Computed values

When C8H8O2Te2 (space group P-1, No. 2) is calculated with LDA, the calculated energy band gap is 0.59 eV.
When Ag2CdS2 (space group P21/c) is calculated with r2SCAN, the calculated energy band gap is 0.43 eV.